{"compound": "H-terminated Ge(100)-(2×1) (one H per dimer atom)", "system": "surface Ge atom (bonded to H and 2 Ge, and to Ga of the adsorbate; 0.2 Å above the adsorbate-free surface's top heavy atom) beside reacted GaMe3 (split into C2H6Ga (on Ge) and CH3 (on Ge)), adsorbed at a surface density of 0.78 × 10¹⁴ per cm²", "method": "HSE06 ΔSCF on r2SCAN+rVV10 geometries", "remark": "its lab check passed, but had no case like this; a 3p hole stands in for the 3d one; other products may be lower", "Ge 3d5/2 BE (vs. E_vac of the adsorbate-free surface, one-point calibration to experiment) [eV]": 33.68, "EB(Ge 3d5/2) − EB(substrate Ge 3d5/2) [eV]": -0.03}